{"compound": "amorphous Si3N4 with 4.3×10¹⁴ cm⁻² NH2 and 4.3×10¹⁴ cm⁻² NH", "system": "reaction N-H* + Hf(MeCp)2Me(OMe) → N-Hf(MeCp)2(OMe)* + CH4 (Hf(MeCp)2Me(OMe) = methoxo(methyl)bis(methylcyclopentadienyl)hafnium) at a full inhibitor layer of acetic acid (bound by AcOH + NH2* → C2H3O2* + NH3; 4.3 per nm²), less one molecule per cell,, 1.16 nm² cell, gas at 10 Pa", "method": "transition-state theory on rev-vdW-DF2//r2SCAN+rVV10", "remark": "not checked against measurements; a spectator ligand has slipped on or left its metal; its edge-sharing tetrahedra may be unusually reactive; one patch of a glass that a learned potential made; the slab has a lower form; with estimated vibrations", "log10 of the net turnover frequency in s⁻¹ at 150 °C, neglecting competing reactions": -19.7, "log10 of the net turnover frequency in s⁻¹ at 250 °C, neglecting competing reactions": -16.8, "log10 of the net turnover frequency in s⁻¹ at 350 °C, neglecting competing reactions": -14.9}
{"compound": "clean Cu(111)", "system": "reaction [C4H10N]* + HfCl4 → Cl* + [C4H10N]HfCl3 at a full inhibitor layer of butylamine (bound by BuNH2 → C4H10N* + ½ H2; 6.1 per nm²), 1.48 nm² cell, gas at 10 Pa", "method": "transition-state theory on optB88-vdW//r2SCAN+rVV10", "remark": "not checked against measurements; from a constrained structure, not a true saddle; the final products' energy is unknown; with estimated vibrations", "log10 of the net turnover frequency in s⁻¹ at 150 °C, neglecting competing reactions": -30.6, "log10 of the net turnover frequency in s⁻¹ at 250 °C, neglecting competing reactions": -24.7, "log10 of the net turnover frequency in s⁻¹ at 350 °C, neglecting competing reactions": -20.7}
{"compound": "methylated amorphous SiO2 (a model of SiOCH), with 2.8 Si-CH3 and 1.4 OH per nm²", "system": "reaction O-H* + MoO2Cl2 → O-MoO2Cl* + HCl at a full inhibitor layer of (dimethylamino)trimethylsilane (bound by SiMe3(NMe2) + H* → SiC3H9* + C2H7N; 0.7 per nm²), 1.45 nm² cell, gas at 10 Pa", "method": "transition-state theory on r2SCAN+rVV10", "remark": "not checked against measurements; one patch of a glass that a learned potential made; the slab may have a lower form; with estimated vibrations", "log10 of the net turnover frequency in s⁻¹ at 250 °C, neglecting competing reactions": -5.9, "log10 of the net turnover frequency in s⁻¹ at 400 °C, neglecting competing reactions": -4.6, "log10 of the net turnover frequency in s⁻¹ at 550 °C, neglecting competing reactions": -3.8}
{"compound": "bare Ru(0001)", "system": "reaction SiH(NMe2)3 → Si(NMe2)3* + H* (SiH(NMe2)3 = tris(dimethylamino)silane), 1.01 nm² cell, gas at 10 Pa", "method": "transition-state theory on r2SCAN+rVV10", "remark": "this method missed its lab check on sticking probabilities; an upper limit; no saddle was found", "log10 of the net turnover frequency in s⁻¹ at 150 °C, neglecting competing reactions": 4.3, "log10 of the net turnover frequency in s⁻¹ at 250 °C, neglecting competing reactions": 4.3, "log10 of the net turnover frequency in s⁻¹ at 350 °C, neglecting competing reactions": 4.2, "log10 of the net turnover frequency in s⁻¹ at 450 °C, neglecting competing reactions": 4.2}
{"compound": "amorphous Al2O3 with 7.2 OH per nm²", "system": "reaction O-H* + AlMe2(OiPr) → O-AlMe2* + iPrOH (AlMe2(OiPr) = isopropoxodimethylaluminium) at a full inhibitor layer of (dimethylamino)trimethylsilane (bound by SiMe3(NMe2) + H* → SiC3H9* + C2H7N; 2.7 per nm²), less one molecule per cell,, 1.11 nm² cell, gas at 10 Pa", "method": "transition-state theory on optB88-vdW//r2SCAN+rVV10", "remark": "not checked against measurements; one patch of a glass that a learned potential made; the slab has a lower form; with estimated vibrations", "log10 of the net turnover frequency in s⁻¹ at 150 °C, neglecting competing reactions": 4.4, "log10 of the net turnover frequency in s⁻¹ at 250 °C, neglecting competing reactions": 4.3, "log10 of the net turnover frequency in s⁻¹ at 350 °C, neglecting competing reactions": 4.3}
{"compound": "clean W(110)", "system": "reaction [C5H14NSi]* + HfCp(OMe)3 → OMe* + [C5H14NSi]Hf(C5H5)(OMe)2* (HfCp(OMe)3 = (cyclopentadienyl)trimethoxohafnium) at a full inhibitor layer of (dimethylamino)trimethylsilane (bound by SiMe3(NMe2) → SiC5H14N* + ½ H2; 2.0 per nm²), 1.48 nm² cell, gas at 10 Pa", "method": "transition-state theory on r2SCAN+rVV10", "remark": "not checked against measurements; the product can fall back, so it assumes a further step that takes 1 s; with estimated vibrations", "log10 of the net turnover frequency in s⁻¹ at 150 °C, neglecting competing reactions": -27.7, "log10 of the net turnover frequency in s⁻¹ at 250 °C, neglecting competing reactions": -26.1, "log10 of the net turnover frequency in s⁻¹ at 350 °C, neglecting competing reactions": -24.9}
{"compound": "amorphous HfO2 with 6.7 OH per nm²", "system": "reaction O-H* + HfI4 → O-HfI3* + HI at a full inhibitor layer of ethanol (bound by EtOH + OH* → C2H5O* + H2O; 5.9 per nm²), less one molecule per cell,, 1.19 nm² cell, gas at 10 Pa", "method": "transition-state theory on rev-vdW-DF2//r2SCAN+rVV10", "remark": "not checked against measurements; a lower path may exist; an unconfirmed saddle; one patch of a glass that a learned potential made; with estimated vibrations", "log10 of the net turnover frequency in s⁻¹ at 150 °C, neglecting competing reactions": -11.9, "log10 of the net turnover frequency in s⁻¹ at 250 °C, neglecting competing reactions": -10.0, "log10 of the net turnover frequency in s⁻¹ at 350 °C, neglecting competing reactions": -8.7}
{"compound": "clean Mo(110)", "system": "reaction Mo(CO)6 → Mo(CO)6* (between the inhibitors) at a full inhibitor layer of pyridine (bound by pyridine → C5H4N* + ½ H2; 4.6 per nm²), less one molecule per cell,, 1.54 nm² cell, gas at 10 Pa", "method": "transition-state theory on r2SCAN+rVV10", "remark": "not checked against measurements; from a constrained structure, not a true saddle; other bonds change too; the product can fall back, so it assumes a further step that takes 1 s; the top may be a constrained point on the way into the layer; with estimated vibrations", "log10 of the net turnover frequency in s⁻¹ at 150 °C, neglecting competing reactions": 4.1, "log10 of the net turnover frequency in s⁻¹ at 250 °C, neglecting competing reactions": 3.5, "log10 of the net turnover frequency in s⁻¹ at 350 °C, neglecting competing reactions": 1.9}
{"compound": "Cu2O(100) with 5.6 bridging OH per nm² (a model of copper's native oxide)", "system": "reaction O-H* + HfCl4 → O-HfCl3* + HCl at a full inhibitor layer of (dimethylamino)trimethylsilane (bound by SiMe3(NMe2) + H* → SiC3H9* + C2H7N; 2.8 per nm²), 1.43 nm² cell, gas at 10 Pa", "method": "transition-state theory on optB88-vdW//r2SCAN+rVV10", "remark": "not checked against measurements; from a constrained structure, not a true saddle; the products lie above the transition state; the separated products may be too high; with estimated vibrations", "log10 of the net turnover frequency in s⁻¹ at 150 °C, neglecting competing reactions": -16.7, "log10 of the net turnover frequency in s⁻¹ at 250 °C, neglecting competing reactions": -13.1, "log10 of the net turnover frequency in s⁻¹ at 350 °C, neglecting competing reactions": -10.7}
{"compound": "bare TiN(100)", "system": "reaction [CH3O]* + Ru(EtCp)2 → EtCp* + [CH3O]Ru(EtCp) (Ru(EtCp)2 = bis(ethylcyclopentadienyl)ruthenium) at a full inhibitor layer of trimethoxy(phenyl)silane (bound by SiPh(OMe)3 → SiC8H11O2* + CH3O*; 1.1 per nm²), 1.78 nm² cell, gas at 10 Pa", "method": "transition-state theory on optB88-vdW//r2SCAN+rVV10", "remark": "not checked against measurements; no saddle was found; the products lie above the transition state; with estimated vibrations", "log10 of the net turnover frequency in s⁻¹ at 150 °C, neglecting competing reactions": -36.4, "log10 of the net turnover frequency in s⁻¹ at 250 °C, neglecting competing reactions": -28.9, "log10 of the net turnover frequency in s⁻¹ at 350 °C, neglecting competing reactions": -23.7}
{"compound": "Si(100) (2×1) reconstructed surface with every dimer atom capped by one H", "system": "reaction Ru(C6H6)(chd) → RuC12H14(H)* (in which its Ru-C bond parts, with what it took from the surface in brackets; Ru(C6H6)(chd) = (benzene)(1,3-cyclohexadiene)ruthenium), 1.18 nm² cell, gas at 10 Pa", "method": "transition-state theory on optB88-vdW//r2SCAN+rVV10", "remark": "r2SCAN+rVV10 missed its lab check on sticking probabilities; a lower path may exist; the product can fall back, so it assumes a further step that takes 1 s; with estimated vibrations", "log10 of the net turnover frequency in s⁻¹ at 150 °C, neglecting competing reactions": -8.7, "log10 of the net turnover frequency in s⁻¹ at 250 °C, neglecting competing reactions": -9.9, "log10 of the net turnover frequency in s⁻¹ at 350 °C, neglecting competing reactions": -10.7, "log10 of the net turnover frequency in s⁻¹ at 450 °C, neglecting competing reactions": -11.3}